DFT results

According to r²SCAN+rVV10, N2 adsorbed on bare cubic TaN(100), distorted (coverage 0.65 per nm², intact) (remark: the thin slab distorts; the surface is metastable, as it has a lower form) has a min. d(N–Ta), adsorbate N to surface Ta of 2.01 Å and a largest change in N–N bond distance upon adsorption of 0.108 Å.
At the RPBE level, NH3 adsorbed on the bare (110) facet of Ta (molecularly adsorbed at 0.81 per nm²) shows a min. d(N–Ta), adsorbate N to surface Ta of 2.35 Å.